DFT results

BEEF-vdW on rescaled rev-vdW-DF2 geometries gives an interstitial N atom beneath the Ir(111) surface (least strongly bound atom of the N adlayer (5.2 nm⁻², 3 per cell), lowest-energy site at a depth of up to 2.15 Å, other adatoms remaining on the surface) (remark: the same calculation in rev-vdW-DF2 missed its lab check on pure metals; reference state: metastable, as a structure with two adatoms bonded lies lower) a ΔE vs. N(ads) of 1.78 eV.

r2SCAN+rVV10 on rescaled rev-vdW-DF2 geometries gives interstitial N in the subsurface of Si-terminated tetragonal MoSi$_{2}$(112) (N coverage 4.8 atoms/nm² (4 per cell), most weakly bound atom at its most stable site 2.15–4.3 Å below the surface, the rest staying adsorbed) (remark: the same calculation in rev-vdW-DF2 missed its lab check on pure metals) a ΔE vs. N(ads) of 3.10 eV.

r2SCAN+rVV10 on rescaled rev-vdW-DF2 geometries predicts that interstitial N in the subsurface of Al-terminated RuAl(100) (least strongly bound atom of the N adlayer (9.8 nm⁻², 7 per cell), lowest-energy site at a depth of up to 2.15 Å, other adatoms remaining on the surface) (remark: the same calculation in rev-vdW-DF2 missed its lab check on pure metals) has a ΔE vs. N(ads) of 1.39 eV.

RPBE on rescaled rev-vdW-DF2 geometries gives an interstitial N atom beneath the Ru(0001) surface (N coverage 10.5 atoms/nm² (6 per cell), most weakly bound atom at its most stable site 2.15–4.3 Å below the surface, the rest staying adsorbed) (remark: the same calculation in rev-vdW-DF2 missed its lab check on pure metals; reference state: metastable, as a structure with two adatoms bonded lies lower) a ΔE vs. N(ads) of 1.11 eV.

RPBE on rescaled rev-vdW-DF2 geometries gives interstitial nitrogen just below the silicon-terminated (111) surface of C54-phase TiSi$_{2}$ (axes a < b < c, the most weakly bound atom of an adsorbed layer of 4.4 N atoms/nm² (3 per cell), with the others left on the surface, most stable site up to 2.15 Å deep) (remark: the same calculation in rev-vdW-DF2 missed its lab check on pure metals; the clean surface is partly reconstructed) a ΔE vs. N(ads) of 1.11 eV.

rev-vdW-DF2 gives an interstitial N atom beneath the W(110) surface (least strongly bound atom of the N adlayer (5.3 nm⁻², 3 per cell), lowest-energy site at a depth of up to 2.15 Å, other adatoms remaining on the surface) (remark: this method missed its lab check on pure metals) a ΔE vs. N(ads) of 1.80 eV.

rev-vdW-DF2 predicts that an interstitial N atom beneath the Rh(111) surface (N coverage 10.6 atoms/nm² (6 per cell), most weakly bound atom at its most stable site 2.15–4.3 Å below the surface, the rest staying adsorbed) (remark: this method missed its lab check on pure metals; reference state: metastable, as a structure with two adatoms bonded lies lower) has a ΔE vs. N(ads) of 0.31 eV.

BEEF-vdW on rescaled rev-vdW-DF2 geometries predicts that subsurface interstitial N under the Mo(110) surface (the most weakly bound atom of an adsorbed layer of 5.3 N atoms/nm² (3 per cell), with the others left on the surface, most stable site up to 2.15 Å deep) (remark: the same calculation in rev-vdW-DF2 missed its lab check on pure metals) has a ΔE vs. N(ads) of 1.50 eV.